First-principles data

| crystal | symmetry | system | functional | remark | mean radial displacement of the defect's first coordination shell (positive outward) [Å] | maximum atomic displacement in the host lattice [Å] |
|---|---|---|---|---|---|---|
| CsCl-type ZnTi | - | neutral missing Ti atom (VTi), periodic cell with 32 atoms | r²SCAN | - | -0.164 | 0.164 |
| rutile VO2 | - | neutral missing O atom (Va_{O}), periodic cell with 24 atoms | LDA | - | 0.321 | 0.366 |
| tetragonal ZrSiO4 | No. 141 | neutral missing Si atom (VSi), periodic cell with 36 atoms | PBEsol | - | 0.044 | 0.078 |
| monoclinic Bi2Se3O10 | No. 15 | neutral missing Se atom (VSe) (4-fold site), periodic cell with 30 atoms | PBE | - | -0.690 | 1.645 |
| Nowotny–Juza ZnLiP | - | neutral P on the Zn site (PZn), periodic cell with 24 atoms | r²SCAN | - | 0.057 | 0.057 |
| rhombohedral ScAgBr4 | No. 166 | neutral missing Ag atom (VAg), periodic cell with 24 atoms | PBE+D3(BJ) | - | -0.098 | 0.185 |
| YGe2InTe5 | P3m1 | neutral Ge vacancy (site 1 of 2), 36-atom cell | rev-vdW-DF2 | - | 0.024 | 0.293 |
| InAl3N4 | Pm | neutral N vacancy (site 3 of 4), 32-atom cell | PBE | - | 0.016 | 0.393 |
| O3-ScNaO2 | No. 166 | neutral missing O atom (VO), periodic cell with 28 atoms | PBEsol | - | 0.052 | 0.053 |
| trigonal CrMoS2Se2 | No. 156 | neutral missing Se atom (VSe) (next to 3 Cr), periodic cell with 24 atoms | rev-vdW-DF2 | doubtful | 0.172 | 0.288 |
| trigonal SiGe | No. 156 | neutral Ge on the Si site (GeSi) (site 3 of 4), periodic cell with 32 atoms | PBEsol | - | 0.034 | 0.042 |
| orthorhombic MoW2TaSe8 | No. 25 | neutral Se on the W site (SeW) (site 1 of 2), periodic cell with 24 atoms | PBE+D3(BJ) | - | 0.119 | 0.151 |